Calculated properties

formula; space group; case; method; remark; result; experiment
Fe2PtPd; P4/mmm; -1% biaxial strain in the (100) plane; r2SCAN meta-GGA; -; total magnetic moment per atom 1.74 Bohr magnetons per atom; -
monoclinic TiSi3O8; C2/m, no. 12; constrained to the GeSi3O8 lattice; r2SCAN meta-GGA; -; εs 20.1; -
hexagonal MoRu9; P-6m2, no. 187; (0001) plane strained biaxially by -1%; PET-OMat-S (machine-learned potential); -; volume 13.8 Å^3/atom; -
SrHfS6; -; two-dimensional crystal; DFT (PBEsol); -; enthalpy of formation -0.95 eV per atom; -
TiWCN; P3m1; -; PET-MAD-S 1.6 (machine-learned potential); -; lowest zone-centre optic mode frequency (negative when imaginary) 89.87 cm⁻¹; -
trigonal ordered Hf0.5Zr0.5S2; P-3m1, no. 164; -1.5% [1-100] uniaxial strain; PBE+D3(BJ); -; electron effective mass 0.56 m₀; -
NiCo3Si8; R-3m; at 4 GPa; DFT (PBEsol); -; density of electronic states g(E) within roughly 0.4 eV on either side of the Fermi level 0.265 states/eV per atom; -
trigonal Ga3PAs2; P3m1, no. 156; -; DFT-LDA; -; electron effective mass 0.04 m₀; -
Tb2Fe2Cd; P4/mbm; -; DFT (PBE); -; "lattice constant a 7.214 Å; c-axis lattice parameter 4.017 Å"; -
orthorhombic Ba3CoNbO7; Aea2, no. 41; -; PBE+U; -; calculated Eg sampled on the k-grid (possibly larger than the full-zone gap, set to 0 when less than 0.1 eV) 0.51 eV; -
InAl3C3; P-6m2; -; r2SCAN meta-GGA; -; density of electronic states g(E) within roughly 0.2 eV on either side of the Fermi level 0.210 states/eV per atom; -
monoclinic GeCSe4; C2, no. 5; -; DFT (PBE); -; "crystallographic density Dx 4.084 g cm⁻³; ⟨dNN⟩ 2.093 Å; lattice constant a 12.11 Å; unit-cell parameter b 5.653 Å; c-axis lattice parameter 9.625 Å; lattice parameter β (conventional cell) 98.62 deg"; -
beta-trisilicon tetranitride; P63/m, no. 176; (10-10) plane strained biaxially by +1%; DFT (PBEsol); -; "c-axis lattice parameter 2.940 Å; crystallographic density Dx 3.137 g cm⁻³; ⟨dNN⟩ 1.741 Å; min. N–1NN distance 1.735 Å; longest N bond length in the first coordination shell 1.752 Å; strain along the (10-10) plane normal -0.741 %"; unstrained Si3N4 (β, P63/m): a = 7.607, c = 2.91 Å (ceramic, sintered with BeO addition, X-ray diffraction), density 3.1 g/cm³ (ceramic, hot-pressed)
tetragonal MnFePt6; P4/mmm, no. 123; (001) plane strained biaxially by +3%; WC; -; total magnetic moment per atom 1.11 Bohr magnetons per atom; -
YSc2AlN4; Cm; Cm order with 46% unlike pairs; DFT (PBEsol); -; "lattice constant a 10.51 Å; unit-cell parameter b 3.165 Å; c-axis lattice parameter 5.533 Å; crystallographic density Dx 4.787 g cm⁻³; ⟨dNN⟩ 2.177 Å"; -
orthorhombic NbPtS2Se2; Imm2, no. 44; -; DFT (PBEsol); -; density of electronic states g(E) within roughly 0.4 eV on either side of the Fermi level 0.443 states/eV per atom; -
trigonal TiSi5C6; P3m1, no. 156; -; GFN1-xTB (tight binding); -; volume 11.3 Å^3/atom; -
monoclinic PdRuCo8; P2/m, no. 10; -3% (010) biaxial strain, out-of-plane dimension fixed; r2SCAN meta-GGA; -; total magnetic moment per atom 1.53 Bohr magnetons per atom; -
SnSi2C3; Cm; -; HSE06@PBE; -; calculated Eg^dir 2.146 eV; -
In2Mn5C3; R-3m; -; DFT (PBE); -; "lattice constant a 2.999 Å; c-axis lattice parameter 45.91 Å"; -
Ru3PtRh2; P3m1; -3% biaxial strain in the (0001) plane, other dimensions held; DFT (PBE); -; N(EF) 1.067 states/eV per atom; -
Mn2PdZn; P4/mmm; -; DFT (PBE); not the ground state; lowest zone-centre optic mode frequency (negative when imaginary) 132.3 cm⁻¹; -
monoclinic ZrSn2PtS8; C2/m, no. 12; -; PET-OMAD-S (machine-learned potential); -; "Hill shear modulus 23.36 GPa; Young's modulus (Voigt–Reuss–Hill average) 58.11 GPa; isotropic Poisson ratio (VRH) 0.244; vL (polycrystal) 3.757 km s⁻¹; isotropic aggregate VS 2.187 km s⁻¹; elastic Debye temperature θD 257.4 K"; -
rhombohedral La2CH; R-3m, no. 166; -; DFT (PBEsol); -; "product of resistivity and electron mean free path in the ab plane 14.64 10⁻¹⁶ Ω m²; ρλ along the c-axis 31.66 10⁻¹⁶ Ω m²"; -